Calculated properties

Task: estimate the PBE0-D3(BJ)//ωB97X-D3(BJ) result for the gas-phase dissociation ZrCl → Zr + Cl (remark: not checked against measurements; a ground state's spin is unsure; an atom's spin-orbit lowering may be too small).
Answer: bond dissociation energy at 0 K 5.01 eV

Task: estimate the ωB97M-V//ωB97X-D3(BJ) result for the reaction RuCl₄(g) → RuCl₃(g) + Cl(g) (remark: not checked against measurements; a ground state's spin is unsure).
Answer: bond dissociation energy at 0 K 2.39 eV

Q: What does B2GP-PLYP-D3(BJ)//ωB97X-D3(BJ) give for the gas-phase dissociation InCl2(NEt2) → InCl2 + NEt2 (remark: not checked against measurements)?
A: The bond dissociation energy at 0 K is 2.44 eV.

Q: What does r2SCAN-D4//ωB97X-D3(BJ) give for vapor-phase ZnCl(OAc) splitting into neutral ZnCl and OAc fragments (remark: not checked against measurements)?
A: The bond dissociation energy at 0 K is 4.01 eV.

Q: What does r2SCAN-D4//ωB97X-D3(BJ) give for cleavage of the TiOBr–Br bond in gas-phase TiOBr<sub>2</sub> (remark: not checked against measurements)?
A: The bond dissociation energy at 0 K is 4.11 eV.

Q: What does PBE0-D3(BJ)//ωB97X-D3(BJ) give for the gas-phase dissociation SiF2(OSiMe3) → SiF2 + OSiMe3 (remark: not checked against measurements)?
A: The bond dissociation energy at 0 K is 3.73 eV.

Q: What does B2GP-PLYP-D3(BJ)//ωB97X-D3(BJ) give for the gas-phase dissociation Ni(EtCp)2 → Ni(EtCp) + EtCp (remark: not checked against measurements)?
A: The bond dissociation energy at 0 K is 3.09 eV.

Task: estimate the ωB97M-V//ωB97X-D3(BJ) result for the gas-phase dissociation PHMe → PH + CH3 (remark: not checked against measurements).
Answer: bond dissociation energy at 0 K 2.92 eV

Q: What does r2SCAN-D4//ωB97X-D3(BJ) give for the gas-phase dissociation SeH(OEt) → Se(OEt) + H (remark: not checked against measurements)?
A: The bond dissociation energy at 0 K is 2.89 eV.

Task: estimate the B2GP-PLYP-D3(BJ)//ωB97X-D3(BJ) result for cleavage of the CH<sub>2</sub>Br–H bond in gas-phase CH<sub>3</sub>Br (remark: not checked against measurements).
Answer: bond dissociation energy at 0 K 4.18 eV

Q: What does B2GP-PLYP-D3(BJ)//ωB97X-D3(BJ) give for the gas-phase dissociation InPhCl2 → InCl2 + Ph (remark: not checked against measurements)?
A: The bond dissociation energy at 0 K is 3.18 eV.

Task: estimate the ωB97M-V//ωB97X-D3(BJ) result for vapor-phase TiF(NH<sub>2</sub>) splitting into neutral TiF and NH<sub>2</sub> fragments (remark: not checked against measurements).
Answer: bond dissociation energy at 0 K 4.00 eV

Task: estimate the ωB97M-V//ωB97X-D3(BJ) result for the gas-phase dissociation Ta(NMe2) → Ta + NMe2 (remark: not checked against measurements; an atom's spin-orbit lowering may be too small).
Answer: bond dissociation energy at 0 K 3.41 eV

Q: What does r2SCAN-D4//ωB97X-D3(BJ) give for the gas-phase dissociation SiH3(SMe) → SiH2(SMe) + H (remark: not checked against measurements)?
A: The bond dissociation energy at 0 K is 3.59 eV.

Q: What does CCSD(T)//ωB97X-D3(BJ) give for the gas-phase dissociation InMeBr → InMe + Br (remark: not checked against measurements)?
A: The bond dissociation energy at 0 K is 2.17 eV.

Task: estimate the CCSD(T)//ωB97X-D3(BJ) result for the gas-phase dissociation InH2(NMe2) → InH2 + NMe2 (remark: not checked against measurements).
Answer: bond dissociation energy at 0 K 2.81 eV

Q: What does r2SCAN-D4//ωB97X-D3(BJ) give for the gas-phase dissociation GeCl2Br2 → GeClBr2 + Cl (remark: not checked against measurements)?
A: The bond dissociation energy at 0 K is 3.59 eV.

Task: estimate the ωB97M-V//ωB97X-D3(BJ) result for the gas-phase dissociation B(CF3)3 → B(CF3)2 + CF3 (remark: not checked against measurements).
Answer: bond dissociation energy at 0 K 4.44 eV

Q: What does CCSD(T)//ωB97X-D3(BJ) give for the gas-phase dissociation SnMe3I → SnMe3 + I (remark: not checked against measurements)?
A: The bond dissociation energy at 0 K is 3.04 eV.

Task: estimate the B2GP-PLYP-D3(BJ)//ωB97X-D3(BJ) result for cleavage of the SnH–F bond in gas-phase SnHF (remark: not checked against measurements).
Answer: bond dissociation energy at 0 K 4.91 eV

Q: What does PBE0-D3(BJ)//ωB97X-D3(BJ) give for the gas-phase dissociation GeMe3(OH) → GeMe2(OH) + CH3 (remark: not checked against measurements)?
A: The bond dissociation energy at 0 K is 3.30 eV.

Q: What does ωB97M-V//ωB97X-D3(BJ) give for vapor-phase SiCl<sub>2</sub>(C<sub>2</sub>H<sub>4</sub>) splitting into neutral SiCl<sub>2</sub> and C<sub>2</sub>H<sub>4</sub> fragments (remark: not checked against measurements)?
A: The bond dissociation energy at 0 K is 0.89 eV.

Task: estimate the PBE0-D3(BJ)//ωB97X-D3(BJ) result for the reaction Mo(C₂H₄)(CO)₄(g) → Mo(CO)₄(g) + C₂H₄(g) (remark: not checked against measurements).
Answer: bond dissociation energy at 0 K 1.36 eV

Q: What does B2GP-PLYP-D3(BJ)//ωB97X-D3(BJ) give for the gas-phase dissociation TiF2(NMe2) → TiF2 + NMe2 (remark: not checked against measurements)?
A: The bond dissociation energy at 0 K is 3.72 eV.

Task: estimate the ωB97M-V//ωB97X-D3(BJ) result for the gas-phase dissociation B(SiH3)Cl2 → BCl2 + SiH3 (remark: not checked against measurements).
Answer: bond dissociation energy at 0 K 3.75 eV

Q: What does PBE0-D3(BJ)//ωB97X-D3(BJ) give for cleavage of the BO–Br bond in gas-phase BOBr (remark: not checked against measurements)?
A: The bond dissociation energy at 0 K is 4.41 eV.

Q: What does PBE0-D3(BJ)//ωB97X-D3(BJ) give for the gas-phase dissociation ZnMe(OAc) → Zn(OAc) + CH3 (remark: not checked against measurements)?
A: The bond dissociation energy at 0 K is 3.04 eV.

Task: estimate the B2GP-PLYP-D3(BJ)//ωB97X-D3(BJ) result for cleavage of the SbBr<sub>2</sub>–O bond in gas-phase SbOBr<sub>2</sub> (remark: not checked against measurements).
Answer: bond dissociation energy at 0 K 2.79 eV

Q: What does B2GP-PLYP-D3(BJ)//ωB97X-D3(BJ) give for cleavage of the GeF<sub>2</sub>–Br bond in gas-phase GeF<sub>2</sub>Br (remark: not checked against measurements)?
A: The bond dissociation energy at 0 K is 1.08 eV.

Task: estimate the B2GP-PLYP-D3(BJ)//ωB97X-D3(BJ) result for the gas-phase dissociation NiCl2(NHMe2) → NiCl(NHMe2) + Cl (remark: not checked against measurements).
Answer: bond dissociation energy at 0 K 2.89 eV

Q: What does PBE0-D3(BJ)//ωB97X-D3(BJ) give for cleavage of the GaCl(NH<sub>3</sub>)–Cl bond in gas-phase GaCl<sub>2</sub>(NH<sub>3</sub>) (remark: not checked against measurements)?
A: The bond dissociation energy at 0 K is 2.62 eV.

Q: What does B2GP-PLYP-D3(BJ)//ωB97X-D3(BJ) give for the gas-phase dissociation In(hfac) → In + hfac (hfac: hexafluoroacetylacetonato) (remark: not checked against measurements)?
A: The bond dissociation energy at 0 K is 4.50 eV.